formula, symmetry, functional, remark, top zone-centre optical mode [cm⁻¹]
Lu2PBi, R-3m, MACE-MPA-0 (machine-learned potential), without LO-TO splitting, 260
Ge2 Ir1 Pt1, "Pmc21, #26", PET-MAD-S 1.6 (machine-learned potential), without LO-TO splitting, 248
RuNiGaAl, P4mm, DFT-PBEsol, without LO-TO splitting, 349
V2CrFe, P4/mmm, DFT-PBEsol, without LO-TO splitting, 362
Ni1 Pt3 Si4, "P21/m, #11", SevenNet-0 (machine-learned potential), without LO-TO splitting, 366
Al2 As2 Ga3 Sb3, "Cm, #8", MACE-MPA-0 (machine-learned potential), without LO-TO splitting, 307
As1 Ga1 In1 N1, "R3m, #160", PET-OMat-S (machine-learned potential), without LO-TO splitting, 487
Pb6 S3 Se2 Te1, "C2/m, #12", DFT-PBEsol, without LO-TO splitting, 193
Bi2 Cu1, "I4/mcm, #140", SevenNet-l3i5 (machine-learned potential), without LO-TO splitting, 92
Ta2VC3, Immm, DFT-PBEsol, without LO-TO splitting, 708
Au1 Cu1 Sn8, "C222, #21", DFT-PBE, without LO-TO splitting, 145
As2 S1 Se2, "Cm, #8", PBE+D3(BJ), without LO-TO splitting, 321
MnTiSb2, P-3m1, MACE-MPA-0 (machine-learned potential), without LO-TO splitting, 195
Be1 Hg2 Te5 Zn2, "R3m, #160", DFT-PBE, without LO-TO splitting, 457
HfGeO4, Cmmm, DFT (LDA), without LO-TO splitting, 828
Ge1 Mo1 Si1, "Cmcm, #63", SevenNet-0 (machine-learned potential), without LO-TO splitting, 330
In3PAsSb, P3m1, DFT-PBEsol, without LO-TO splitting, 288
Hg5Se4Te, I-4m2, DFT-PBEsol, without LO-TO splitting, 163
As2 In5 P3, "I-4m2, #119", DFT-PBE, without LO-TO splitting, 306
Br1 Re3 Se2 Te2, "P-1, #2", PET-OMat-S+D3(BJ) (machine-learned potential), without LO-TO splitting, 273
Ta1 V2 W3, "Cmmm, #65", PET-OMat-S (machine-learned potential), without LO-TO splitting, 253
As1 Ga2 In1 P2, "Imm2, #44", DFT-PBE, without LO-TO splitting, 349
Al4 Mo1 Ti1, "C2/m, #12", DFT-PBEsol, without LO-TO splitting, 429
EuIn2Bi2, P-3m1, DFT-PBEsol, without LO-TO splitting, 117